Calculated properties

When Cu$_{2}$AsSe$_{2}$S (010) [#36] (11.0 Å slab) is calculated with PET-OMat-S (machine-learned potential), the specific surface energy is 0.1 J m-2.
When the (110) surface of TiV5 [C2/m] (3.6 Å film) is calculated with HSE06 (remark: doubtful: it includes the strain energy of another functional's geometry), the specific surface energy is 2.6 J m-2.